α-cristobalite SiO2(101) slab bearing 4.9 NH2 per square nanometer of surface, band of the antisymmetric N-H stretch of hydrogen-bonded NH2 bonded to Si (one mode per cell) at the reacting site after the step N-H* + Hf(NEtMe)4 → N-Hf(NEtMe)3* + HNEtMe, 1.6 nm² per periodic cell by DFT-PBEsol (remark: one of several forms of this termination; the product may have lower forms) → average length of the stretching bonds 1.029 Å
otherwise H-saturated Si(110) surface, band of the Si-H stretch of SiH3 bonded to Si (3 modes per cell) at the reacting site after the step SiH4(g) → SiH3* + H* (at two bonded surface atoms (bare Si and bare Si)), 1.3 nm² per periodic cell by rev-vdW-DF2 (remark: the product may have lower forms) → average length of the stretching bonds 1.496 Å
hydroxyl-terminated α-Al2O3(0001) (15.3 μ-OH/nm²), band of the O-H stretch of hydrogen-bonded OH bonded to two Al and Hf (2 modes per cell) at the reacting site after the step O-H* + HfCl4 → O-HfCl3* + HCl, 1.4 nm² per periodic cell by rev-vdW-DF2 (remark: the product may have lower forms) → average length of the stretching bonds 1.000 Å
β-Si3N4(0001) with surface densities of 6.0 nm⁻² for NH2 and 6.0 nm⁻² for NH, band of the Si-N stretch of NH2 bonded to Si (mixed with the motion of the slab's own bonds; 2 modes per cell) at the reacting site before the step N-H* + HfCp(NMe2)3 → N-Hf(C5H5)(NMe2)2* + HNMe2, 1.5 nm² per periodic cell by DFT-PBEsol → average length of the stretching bonds 1.732 Å